DFT results

| crystal | case | theory | strain normal to the (110) plane [%] |
|---|---|---|---|
| rutile rhodium(IV) oxide | -1.5% (110) biaxial strain | GGA-PBEsol | 0.847 |